crystal & symmetry & case & method & remark & result \\
\hline
rhombohedral Pt2Te3 (platinum telluride) & R-3m, No. 166 & dilute-limit Cu incorporation & r²SCAN+rVV10 & it replaces Pt & ΔH_sol at saturation 0.89 eV; solute-induced volume change -2.9 Å³ per solute atom \\
tetragonal LaMnIrGe2 (lanthanum manganese iridium germanide) & I-4m2, No. 119 & (001) face, top layer half a layer of La, then Ge & r2SCAN & - & isotropic part of the surface stress tensor (positive for tension) 0.8 N/m \\
CdZnTe2 & P-4m2 & Te on Zn's site, in the growth that favours it most & r²SCAN+rVV10 with HSE06 band edges & further charges may be stable & charge-state +2 formation energy (E_F at the VB maximum) 1.01 eV; charge-state +1 formation energy (E_F at the VB maximum) 1.06 eV; charge-state 0 formation energy (E_F at the VB maximum) 1.48 eV; charge-state -1 formation energy (E_F at the VB maximum) 2.71 eV; charge-state -2 formation energy (E_F at the VB maximum) 3.92 eV \\
orthorhombic Na2S2O6·2H2O(011) & Pnma, No. 62 & top layer H, then O, from the bulk band edges & r2SCAN & - & VBM depth below vacuum 7.36 eV \\
Cu6Hg3As4S12 & R3 & Cu vacancy, site 9b at 0.03 0.6 0 & r²SCAN with HSE06 band edges & - & ε(-/0) − E_v 0.04 eV; E_c − ε(-/0) 1.21 eV \\
tetragonal CuMg2GaS4 (copper magnesium gallium sulfide) & I-42m, No. 121 & (101) face, top layer half a layer of Cu, then S, from the bulk band edges & HSE06 & - & VBM depth below vacuum 6.17 eV \\
hexagonal intermetallic TiPtGa & P6_3/mmc, No. 194 & neutral missing Pt atom, platinum-rich environment & r2SCAN & - & unrelaxed defect formation energy 2.90 eV; variation of the total magnetic moment 0.1 Bohr magnetons \\
rhombohedral LiNbO2 (lithium niobium oxide) & R3m, No. 160 & substitutional Cl impurity at the O site, position 3a, x/a = 0, y/b = 0, z/c = 0.42 & r²SCAN with HSE06 band edges & further charges may be stable & ε(0/+) − E_v 1.52 eV; E_c − ε(0/+) 0.93 eV \\